DFT results

Li3CuZr2S6 (C2/m)
functional: r²SCAN shifted to the HSE06 gap
refractive index n for 589 nm light polarised almost normal to the a–b plane: 2.82
real part of the refractive index for E ∥ b at 589 nm: 4.20
refractive index at 589 nm in a direction 4° from the a axis: 4.26

Pd3PtZn6 (P21/m)
functional: DFT (r2SCAN)
electronic density of states N(E_F) with SO coupling: 0.28 per eV per atom

Li7OsO6 (P1)
functional: DFT (r2SCAN)
VB1–VB2 splitting in the spin channel of the VBM: 0.03 eV

zircosulfate (Zr(SO4)2·4H2O)
functional: r²SCAN+rVV10
H–O nearest-neighbor distance: 0.98 Å
S–O nearest-neighbor distance: 1.47 Å
Zr–O nearest-neighbor distance: 2.18 Å

Cs3MoF8 (Cmc21)
functional: r²SCAN+U
Bader partial charge averaged over Cs sites: 0.93 e
Bader partial charge averaged over Mo sites: 2.98 e
Bader partial charge averaged over F sites: -0.72 e

KAmSiSe4 (P21)
functional: r²SCAN+rVV10
V_zz(K): 0.91 ×10²¹ V/m²
(V_xx − V_yy)/V_zz at the K site: 0.41
abs(C_Q) for K: 1.33 MHz
highest-frequency K NQR line: 0.683 MHz
V_zz(Si): -0.70 ×10²¹ V/m²
(V_xx − V_yy)/V_zz at the Si site: 0.65

PuZnPN (R-3m)
functional: DFT (r2SCAN)
R(450 nm): 30 %
R(550 nm): 29 %
R(633 nm): 31 %
R(650 nm): 32 %

NiPd3Cu4 (Immm)
functional: DFT (r2SCAN)
magnetic moment on the nickel atom: 0.70 μB